Calculated properties

Within HSE06, Cr in an interstitial position (Cr<sub>i</sub>) in Si-I (charge +1, spin 5/2, about Td symmetry, nucleus: Si with 4 Si at 2.33 to 2.42 Å and 1 Cr at 2.47 Å, 2.47 Å from the atom with the most spin, mean of 4 alike) (remark: the isotropic part lacks core polarization) is found to have an isotropic ²⁹Si hyperfine parameter A<sub>iso</sub> of 8.13 MHz and a ²⁹Si dipolar hyperfine coupling T (A∥ = a<sub>iso</sub> + 2T) of 0.69 MHz.
Ti on Si's site in 4H-SiC [P63mc] (4H polytype, charge -1, spin 1/2, on the quasi-cubic site of Si, about C1 symmetry, nucleus: Si with 4 C at 1.84 to 1.90 Å, 3.18 Å from the atom with the most spin, the lower in isotropic coupling's size of 2 such) was studied in HSE06 (remark: not fully relaxed; sensitive to the k-mesh; the isotropic part lacks core polarization), where its isotropic ²⁹Si hyperfine parameter A<sub>iso</sub> equals -26.4 MHz and its ²⁹Si dipolar hyperfine coupling T (A∥ = a<sub>iso</sub> + 2T) equals -1.05 MHz.